First-principles data

Task: estimate the PBEsol result for the band of the umbrella of CH3 bonded to C (mixed with the wag of CH2 bonded to C and N; 3 modes per cell) at the reacting site after the step N-H* + Hf(NEtMe)4 → N-Hf(NEtMe)3* + HNEtMe on Si(100)-(2×1) with 0.5 ML NH₂ and 0.5 ML H (one of each on every dimer, NH₂ all on one side of the row) (1.2 nm² cell) (remark: not checked against measurements; the product may have lower forms).
Answer: infrared intensity I⊥ (per cell, field perpendicular to the surface plane) 10 km/mol

Task: estimate the RPBE//rev-vdW-DF2 result for the reaction HCHO* → HCO* + H* on Ir(111) precovered with 7.8 CO per nm² (1.03 nm² cell) (remark: the layer rearranges into a higher form than its reference, and a lower one may exist; any barrier to entering the layer is left out; the saddle is mainly another motion than the bond's breaking).
Answer: ETS − E(gas-phase reactant) 0.65 eV

Q: What does HSE06 on r²SCAN geometries give for 4H-SiC (P63mc) with Ti on 1.56% of the C sites (7.6×10²⁰ cm⁻³) (periodic array of neutral dopants, site beside 4 Si (quasi-cubic), at the undoped r2SCAN lattice, site symmetry m, no spin-orbit coupling) (remark: this method missed its lab check; other states lie between the host-like edges)?
A: The calculated Δ(EC − EV) on doping for the host-like band edges is 0.157 eV.

Q: What does LAK on r²SCAN geometries give for Si3Ge (P-4m2) with Sb on 0.521% of the Si sites (1.9×10²⁰ cm⁻³) (ordered alloy, periodic array of neutral dopants, site beside 2 Si and 2 Ge, at the undoped r2SCAN lattice, site symmetry mm2, no spin-orbit coupling) (remark: not checked against measurements; another form is close in energy, and other methods may prefer it)?
A: The energy shift of the top of the valence band on doping, with the cores of the host atoms lined up is -0.009 eV, the retained spectral weight at the valence band maximum (VBM) is 99 %, the antimony character of the valence band edge is 0.5 %, the CBM energy of the doped crystal relative to the pristine CBM, after alignment at the host cores is -0.023 eV, the fraction of spectral weight preserved at the conduction band edge is 100 % and the projection of the CBM state onto Sb is 1.2 %.